First-principles data

* Fm-3m PbF2(111) on P63/mmc MoS2(0001): r2SCAN+rVV10 with HSE06 band edges valence band offset ΔE_v (positive if lower in the substrate) -1.57 eV
* film of BaHfN2(001) on Ba3As2O8(0001): r2SCAN+rVV10 with HSE06 band edges valence band offset ΔE_v (positive if lower in the substrate) 3.68 eV, conduction band offset ΔE_c (positive if lower in the substrate) -0.45 eV
* film of Ag2GeO3(011) on MgF2(100): r2SCAN+rVV10 with HSE06 band edges valence band offset ΔE_v (positive if lower in the substrate) 3.78 eV, conduction band offset ΔE_c (positive if lower in the substrate) -4.61 eV
* Pa-3 PdSb2(100) on Fm-3m MgO(100): r2SCAN+rVV10 (remark: this method failed a lab check: work of separation) work of separation (WoS) 0.40 J m-2
* GaN covered by a-Ge0.9Hf0.1O2: r2SCAN (remark: a learned potential made the glass) dielectric film density 3.778 g/cm^3, high-frequency dielectric constant of the insulator 2.525
* ScIr on InP(001): r2SCAN interface energy per unit area 0.25 J m-2
* film of KTbS2(0001) on SrY2O4(100): r2SCAN+rVV10 with HSE06 band edges (remark: 4f levels left out) valence band offset ΔE_v (positive if lower in the substrate) 1.25 eV, conduction band offset ΔE_c (positive if lower in the substrate) -0.91 eV
* film of BP(111)B on LiO(0001): r2SCAN+rVV10 with HSE06 band edges valence band offset ΔE_v (positive if lower in the substrate) 0.44 eV, conduction band offset ΔE_c (positive if lower in the substrate) -1.97 eV
* I-42d AgGaS2(110) on I-42d CdSiAs2(110): r2SCAN+rVV10 (remark: this method missed its lab check) valence band offset ΔE_v (positive if lower in the substrate) -0.63 eV, conduction band offset ΔE_c (positive if lower in the substrate) -0.17 eV
* I4/mmm In(001) on Pc Ag2ZnSiS4(010): r2SCAN+rVV10 smallest cross-interface atomic separation 2.70 Å, interface dipole potential -0.81 eV
* Co2MnSi(110)/ZnSe(110): r2SCAN+rVV10 smallest cross-interface atomic separation 2.37 Å, interface dipole potential 0.79 eV
* Si0.78125Ge0.21875/Si heterojunction, strained to Si0.90625Ge0.09375 (001): HSE06+SOC conduction band offset ΔE_c (positive if lower in the first layer) -0.123 eV, valence band offset ΔE_v (positive if lower in the second layer) 0.189 eV, calculated energy gap of the first layer 1.000 eV, calculated energy gap of the second layer 1.067 eV
* amorphous SiO2/predominantly crystalline HfO2 with an oxide layer of 50% cerium and 50% germanium: r2SCAN with HSE06's opening (remark: a learned potential made the glass) calculated slab band gap 2.726 eV
* P-4m2 HgCdTe2(100) [zincblende (110)] on P-3m1 CaMg2Sb2(10-11): r2SCAN+rVV10 with HSE06 band edges valence band offset ΔE_v (positive if lower in the substrate) -0.76 eV, conduction band offset ΔE_c (positive if lower in the substrate) -1.50 eV
* Al_Si at the Ti(0001)/4H-SiC(0001) interface, sheet concentration of 3.05×10¹⁴ atoms/cm²: r2SCAN (remark: a lone dopant may differ; an idealized interface; this method failed its lab check on Si and Ge) relative energy of the dopant on a bulk-like Si site in 4H-SiC, referenced to the main interface site 0.96 eV, energy of the impurity substituting for Si in the fifth atomic layer of 4H-SiC, relative to the main interface site 0.56 eV, energy relative to the main interface site for a dopant substituting for Si in the 3rd atomic layer of 4H-SiC 0.00 eV, ΔE for Si-site substitution in atomic layer 1 of 4H-SiC, referenced to the main interface site 0.21 eV
* GaAs0.3125Sb0.6875/GaAs0.5625Sb0.4375 on InP(001): HSE06+SOC conduction band offset ΔE_c (positive if lower in the first layer) -0.174 eV, valence band offset ΔE_v (positive if lower in the second layer) 0.213 eV, calculated energy gap of the first layer 0.652 eV, calculated energy gap of the second layer 0.690 eV